Calculated properties

We ran GGA-PBEsol on the (001) surface of Li4NF (I41/a) (9.8 Å film) and found that its conduction band minimum below the vacuum level is 1.47 eV.